Simulation summary

amorphous Ga-Zn oxide (Ga:Zn = 1:5), 11 non-hydroxyl O atoms (those within 4 Å of the defect) at interstitial H (charge -1; as a hydroxyl; nearest metals Ga at 2.4 Å, Zn at 2.6 Å, Zn at 2.7 Å, Zn at 2.8 Å and Zn at 2.8 Å) / DFT (r2SCAN) (remark: not checked against measurements; a learned potential made the glass; metals trap two of the electrons, and in HSE06 such forms are almost never as stable as charge +1; includes a lasting rearrangement of the glass; without the cell's charged background, about 0.2 eV higher per unit of positive charge) / mean initial-state O 1s binding-energy shift (relative to the same atoms without the defect): -0.09 eV
amorphous In-Ga mixed oxide with a molar In-to-Ga ratio of 1:2, 12 non-hydroxyl O atoms (those within 4 Å of the defect) at interstitial H (charge +1; as a hydroxyl; nearest metals Ga at 2.4 Å, In at 2.6 Å, In at 2.7 Å, In at 3.0 Å and Ga at 3.1 Å) / DFT (r2SCAN) (remark: not checked against measurements; a learned potential made the glass; without the cell's charged background, about 0.2 eV higher per unit of positive charge) / mean initial-state O 1s binding-energy shift (relative to the same atoms without the defect): 0.12 eV
amorphous-phase InGaZnO4, 14 O atoms (those within 4 Å of the defect) at an O vacancy holding one H (charge -1; as H on metal; the missing O was bonded to 3 In and 1 Zn; nearest metals In at 1.7 Å, Zn at 1.7 Å, In at 2.1 Å, In at 2.5 Å and Ga at 3.6 Å) / DFT (r2SCAN) (remark: not checked against measurements; a learned potential made the glass; it may ionize in a larger cell; metals trap two of the electrons, and in HSE06 such forms are almost never as stable as charge +1; without the cell's charged background, about 0.2 eV higher per unit of positive charge) / mean initial-state O 1s binding-energy shift (relative to the same atoms without the defect): -0.03 eV